Computed values

RPBE//rev-vdW-DF2 predicts that decomposition of adsorbed CHCO to adsorbed CH and adsorbed CO on the Ir(100) surface has a forward barrier E$_a$,fwd, referenced to the adsorbed reactant of 0.52 eV.
RPBE//rev-vdW-DF2 predicts that the reaction Rh(CH2CHCH2)(CO)* → Rh(CO)* + CH2CHCH2* on Rh(100) has a forward barrier E$_a$,fwd, referenced to the adsorbed reactant of 0.20 eV.
optB88-vdW//rev-vdW-DF2 gives the reaction Ru(cymene)(chd)* → Ru(cymene)* + chd* on Ru(10-15) precovered with 0.6 cymene per nm² (1.69 nm² cell, chd: 1,3-cyclohexadiene, cymene: p-cymene) (remark: the same calculation in rev-vdW-DF2 missed its lab check on clean surfaces' barriers; an adsorbate's ring lies on the surface, and has nearly left its metal; it may split as it lands; the barrier may be far too high, as the path may not begin at the reactant's lowest pose; the layer rearranges into a higher form than its reference, and a lower one may exist; close to its periodic image, so may depend on the cell's size; the search may have missed a lower arrangement of the layer) a forward barrier E$_a$,fwd, referenced to the adsorbed reactant of 0.99 eV.
RPBE//rev-vdW-DF2 gives the reaction MoCp(CO)(NO)* → MoCp(CO)* + NO* on Mo(321) a forward barrier E$_a$,fwd, referenced to the adsorbed reactant of 0.34 eV.